With r²SCAN, we obtain for a (001) slab of Ra₄Pb₃Sn [No. 25] a surface energy of 0.25 J/m².
With HSE, we obtain for PbBiCuTe₃ [No. 62] a computed energy band gap of 0.90 eV.
Calculations on Ge7Se [Cmcm] with HSE yield a computed energy band gap of 0.11 eV.
Calculations on CsPb2I5 [Cmmm] with r2SCAN+rVV10 yield a formation enthalpy of -0.96 eV/atom.
Calculations on Be₅Ga₂N₂S₅ [No. 160] (temperature: 300, grain: 20) with Boltzmann equation in r2SCAN yield a direction-averaged lattice contribution to the thermal conductivity at 300 K from Boltzmann transport theory at the r2SCAN level of 66.42 W m⁻¹ K⁻¹, a κ_lat along the lowest-conductivity axis (T = 300 K, BTE, r²SCAN) of 29.63 W m⁻¹ K⁻¹, a r2SCAN Boltzmann-transport lattice thermal conductivity anisotropy (highest/lowest direction) at 300 K of 2.86, a mean fractional phonon linewidth at T = 300 K from r²SCAN Boltzmann transport calculations of 0.32 %, a fractional contribution of intermode tunnelling to κ_ph at T = 300 K from the phonon Boltzmann equation in r2SCAN of 0.71 % and an average lattice thermal conductivity at 300 K for a grain size of 20 nm (r2SCAN) of 12.56 W m⁻¹ K⁻¹.
Calculations on a (210) slab of LiAuGe₂Cl₆ [No. 205] with r²SCAN yield a surface energy of 0.14 J/m².
With r2SCAN+U, we obtain for iron(III) antimonate [No. 65] a cell volume per atom of 11.1 Å³ per atom.
Calculations on a (101̄7) slab of TiWC₂ [No. 166] with GGA-PBEsol yield a surface energy of 2.85 J/m².